{"compound": "thulium sulfide (Tm2S3)", "space_group": "#167", "method": "DFT (r2SCAN)", "average second-order on-site IFC of Tm atoms [N/m]": 138, "average second-order on-site IFC of S atoms [N/m]": 113}
{"compound": "Ba12FeSi3S20", "space_group": "Pm", "method": "r²SCAN+rVV10", "average second-order on-site IFC of Ba atoms [N/m]": 68, "average second-order on-site IFC of Fe atoms [N/m]": 226, "average second-order on-site IFC of Si atoms [N/m]": 328, "average second-order on-site IFC of S atoms [N/m]": 110}
{"compound": "H", "space_group": "#205", "method": "r²SCAN+rVV10", "remark": "At 298 K the displacement of H is too large for harmonic theory to hold", "average second-order on-site IFC of H atoms [N/m]": 194}
{"compound": "magnesium zinc zirconium oxide (MgZnZrO4)", "space_group": "#74", "method": "DFT (r2SCAN)", "average second-order on-site IFC of Mg atoms [N/m]": 172, "average second-order on-site IFC of Zn atoms [N/m]": 134, "average second-order on-site IFC of Zr atoms [N/m]": 381, "average second-order on-site IFC of O atoms [N/m]": 196}